First-principles data

Compound  Space group  System  Functional  Volume [Å³/atom]
CeInPt$_{4}$  F$\bar{4}$3m  -  PET-OMat-S (machine-learned potential)  18.8
C$_{12}$Cl$_{8}$N$_{4}$O$_{2}$  C2/m  -  SevenNet-l3i5+D3(BJ) (machine-learned potential)  15.8
PtS$_{8}$Sn$_{2}$Zr  P3m1  -  r2SCAN+rVV10  21.8
Cu$_{7}$Si$_{2}$  P$\bar{3}$m1  at 6 GPa  PBEsol  11.3
AuO$_{2}$Sb  R$\bar{3}$m  -  r²SCAN  16.3
InSbSeTe$_{2}$  R3m  -  r2SCAN+D3(BJ)  30.1
CS$_{2}$  P4$_{2}$/mnm  +1.5% biaxial strain in the (001) plane  rVV10  25.9
AgBr$_{7}$In$_{2}$  R$\bar{3}$m  -  PBEsol  28.7